{"formula": "Mg2HfSnN4", "sg": "P2/m", "xc": "DFT (r2SCAN)", "n(Hf 5d) per atom summed over filled states": 2.0, "barycentre of the filled part of the Hf 5d band referenced to the valence band edge E_v [eV]": -3.34, "n(Sn 5s) per atom summed over filled states": 0.9, "barycentre of the filled part of the Sn 5s band referenced to the valence band edge E_v [eV]": -8.76, "n(Sn 5p) per atom summed over filled states": 1.1, "barycentre of the filled part of the Sn 5p band referenced to the valence band edge E_v [eV]": -4.04}
{"formula": "AuSn", "sg": "Fm-3m", "xc": "DFT (r2SCAN)", "Au 5d projected DOS at the Fermi level (states/eV per Au atom)": 0.088, "Sn 5s projected DOS at the Fermi level (states/eV per Sn atom)": 0.069, "Sn 5p projected DOS at the Fermi level (states/eV per Sn atom)": 0.60}
{"formula": "Ba₃Sr₂Sb₃", "sg": "P6₃/mcm", "xc": "r2SCAN+rVV10", "abs(C_Q) for Sr [MHz]": 7.88, "highest zero-field quadrupole resonance frequency of the Sr nuclei [MHz]": 1.31, "EFG V_zz (Sb) [×10²¹ V/m²]": -9.61, "Sb-site field-gradient asymmetry parameter": 0.12, "abs(C_Q) for Sb [MHz]": 126, "highest zero-field quadrupole resonance frequency of the Sb nuclei [MHz]": 37.8}
{"formula": "La₂MgCoSb", "sg": "P4/mmm", "xc": "r2SCAN+rVV10", "reflection dip wavelength λ_dip [nm]": 660, "reflectivity at the dip wavelength [%]": 39}
{"formula": "IrBiSb", "sg": "P2₁/c", "xc": "DFT (r2SCAN)", "abs(C_Q) for Sb [MHz]": 267, "highest zero-field quadrupole resonance frequency of the Sb nuclei [MHz]": 78.9}
{"formula": "AuI₅", "sg": "C2/c", "xc": "r2SCAN+rVV10", "Au–I nearest-neighbor distance [Å]": 2.65, "I–I nearest-neighbor distance [Å]": 2.92}
{"formula": "C₁₀H₂₈ClN₅O₁₁S", "sg": "C2", "xc": "r2SCAN+rVV10", "first-order pressure coefficient of the electronic gap [meV/GPa]": -3.3, "calculated change in band gap per unit volumetric strain [eV]": 0.07, "calculated V(∂E_g^dir/∂V) [eV]": 0.10, "B [GPa]": 19.9}
{"formula": "Ca₃Pt₃Al₈", "sg": "C2/m", "xc": "DFT (r2SCAN)", "spectral extent of optical hyperbolicity [eV]": 0.00, "average imaginary part of the interband relative permittivity (800–2500 nm)": 40}
{"formula": "Ag₃Br₂Cl₄", "sg": "C2/m", "xc": "r2SCAN+rVV10", "convex hull distance ΔE_hull [meV/atom]": 95, "cohesion energy [eV per atom]": 2.39, "mass density [g/cm3]": 4.57}
{"formula": "LaInO₃", "sg": "P6₃/mmc", "xc": "DFT (r2SCAN)", "elastic constant C11 [GPa]": 211, "elastic constant C12 [GPa]": 107, "elastic constant C13 [GPa]": 111, "elastic constant C33 [GPa]": 194, "elastic constant C44 [GPa]": 64.5}
{"formula": "Ca2NiGa", "sg": "R3m", "xc": "r2SCAN+rVV10", "Im ε_inter at ħω = 0.5 eV": 65, "Im ε_inter at ħω = 0.75 eV": 17, "Im ε_inter at ħω = 1 eV": 14, "Im ε_inter at ħω = 1.25 eV": 13, "Im ε_inter at ħω = 1.5 eV": 9.7, "Im ε_inter at ħω = 2 eV": 7.8}
{"formula": "Zr₂NiAu", "sg": "Amm2", "xc": "DFT (r2SCAN)", "average volume per atom [Å3/atom]": 18.6}